{"formula": "cristobalite-type GeO2", "sg": "P41212", "expt.": "GeO2 (rutile, P42/mnm): band gap 4.68 eV", "xc": "DFT (r2SCAN)", "calculated direct band gap [eV]": 3.882}